Simulation summary

| Compound | Space group | System | Functional | Remark | Result |
|---|---|---|---|---|---|
| HfZrO4 | Pc | Rh on Hf's site, an ordered alloy, in its lowest form at each charge | DD-r2SCAN | not checked against measurements | relaxation volume (charge 0) -0.8 Å³ |
| wurtzite GaN | - | Tc on Ga's site, in its lowest form at each charge | DFT (r2SCAN) | not checked against measurements | relaxation volume (charge +1, Fermi level at the valence band top) 3.9 Å³; relaxation volume (charge +1, Fermi level at the conduction band bottom) 9.6 Å³; slope of the formation energy with tensile biaxial strain in the (001) plane (charge +1, Fermi level at the valence band top) -129 meV/%; slope of the formation energy with tensile strain under uniaxial stress along [100] (charge +1, Fermi level at the valence band top, minimum over orientations) -48 meV/%; slope of the formation energy with tensile strain under uniaxial stress along [100] (charge +1, Fermi level at the valence band top, maximum over orientations) -41 meV/% |
| rhombohedral LaAlO3 | R-3c | vacancy of Al next to interstitial H, in its lowest form at each charge | DFT (r2SCAN) | rough, as the host's stress is far from linear; not checked against measurements | relaxation volume (charge -2, Fermi level at the valence band top) 7.0 Å³; relaxation volume (charge -2, Fermi level at the conduction band bottom) 8.8 Å³; slope of the formation energy with tensile biaxial strain in the (001) plane (charge -2, Fermi level at the valence band top) -142 meV/%; slope of the formation energy with tensile strain under uniaxial stress along [100] (charge -2, Fermi level at the valence band top, minimum over orientations) -63 meV/%; slope of the formation energy with tensile strain under uniaxial stress along [100] (charge -2, Fermi level at the valence band top, maximum over orientations) -8 meV/% |
| 2H-AlN | - | nearest-neighbor V_{Al}–C_{N} pair, ground-state configuration in each charge state | DD-r2SCAN | the pair may not be bound; not checked against measurements | relaxation volume (charge -3, Fermi level at the valence band top) 9.6 Å³; relaxation volume (charge -3, Fermi level at the conduction band bottom) -11.5 Å³; slope of the formation energy with tensile biaxial strain in the (001) plane (charge -3, Fermi level at the valence band top) -569 meV/%; slope of the formation energy with tensile strain under uniaxial stress along [100] (charge -3, Fermi level at the valence band top, minimum over orientations) -235 meV/%; slope of the formation energy with tensile strain under uniaxial stress along [100] (charge -3, Fermi level at the valence band top, maximum over orientations) -186 meV/% |